α-cristobalite SiO$_2$(101) surface with 4.9 single silanol groups per nm², N atom (in C10H26MoN3O; bonded to 2 C and Mo) of the adsorbed product of the step O-Mo(NtBu)2(NMe2)* + H2O → O-Mo(NtBu)(NHtBu)(NMe2)(OH)* (earlier: Mo(NtBu)2(NMe2)2 binds at O-H and loses NMe2 as HNMe2), coverage 0.61 per nm²; r2SCAN ΔSCF on r2SCAN+rVV10 geometries (remark: its lab check passed, but had no case like this; the product may have lower forms); N 1s core-level binding energy (CLBE, from the surface's pre-adsorption vacuum level, aligned to one measured peak): 404.21 eV
amorphous HfO2 with 6.7 OH per nm², N atom (in C12H29N3Ta; bonded to 2 C and Ta; one of 2 alike) of the adsorbed product of the step O-H* + Ta(NtBu)(NEt2)3 → O-Ta(NtBu)(NEt2)2* + HNEt2, coverage 0.84 per nm²; HSE06 ΔSCF on r2SCAN+rVV10 geometries (remark: its lab check passed, but had no case like this; one small patch, and a learned potential made the glass; the product may have lower forms); N 1s core-level binding energy (CLBE, from the surface's pre-adsorption vacuum level, aligned to one measured peak): 401.84 eV